According to r²SCAN on HSE06 geometries, H at an interstitial site next to a W atom occupying a Hf lattice site in ordered Hf0.5Zr0.5O2 in Pc (polar orthorhombic phase, Hf and Zr in alternate (001) planes, charge -2, spin 1/2, about C1 symmetry, nucleus: O with 2 Zr at 2.03 to 2.15 Å and 1 Hf at 2.12 Å, 3.25 Å from the atom with the most spin) has an e²qQ/h for ¹⁷O of 1.72 MHz and a site spin magnetisation (Voronoi-cell integration) of 0.015 electrons. At the hybrid DFT (HSE06) level, a N atom occupying an O lattice site next to a N atom occupying an O lattice site in o-hafnia in Pca21 (charge +3, spin 1/2, on the O site with 3 Hf at a mean 2.10 Å and the O site with 4 Hf at a mean 2.18 Å, about C1 symmetry, nucleus: O with 4 Hf at 2.14 to 2.28 Å, 4.39 Å from the atom with the most spin) (remark: the electron may be partly the host's own; the sign means little, as η is near 1) shows an e²qQ/h for ¹⁷O of -0.62 MHz and a quadrupole asymmetry parameter of 0.90.